| Formula | Symmetry | Method | Remark | Bulk modulus [GPa] |
|---|---|---|---|---|
| MgCdZn | Imma | MACE-MPA-0 (machine-learned potential) | - | 49 |
| Ge₅Pb₃C₆ | Cm | PET-MAD-S 1.6 (machine-learned potential) | doubtful: the cell is unstable against strain in DFT | 61 |
| LaAu₄Sb | F-43m | r²SCAN | - | 107 |
| Hf₄W | I4/m | PET-OMat-S (machine-learned potential) | - | 98 |
| MnRhCoSi | F-43m | HISS | - | 173 |
| CaAcGaO₄ | I4mm | GGA-PBEsol | - | 148 |
| MgPtAgIn | F-43m | HSE | - | 111 |
| WTa₂V₃C₃ | P3m1 | PET-OMat-S (machine-learned potential) | - | 239 |